Simulation summary

| formula | symmetry | case | theory | remark | result |
|---|---|---|---|---|---|
| La2S2Se | P-3m1 | - | DFT (PBEsol) | doubtful | hole mass (harmonic mean over directions) 1.684 m_e |
| half-Heusler MgCuSb | - | +1.5% (001) biaxial strain | DFT (PBEsol) | without LO-TO splitting | highest zone-center phonon 223 cm⁻¹ |
| WMoCo₆ | P-6m2, #187 | [11-20] axis strained uniaxially by +3% | DFT (PBE) | - | mean transverse strain -0.788 % |
| GeSi₃O₈ | P3m1, #156 | - | DFT (r2SCAN) | - | formation energy -2.7 eV per atom |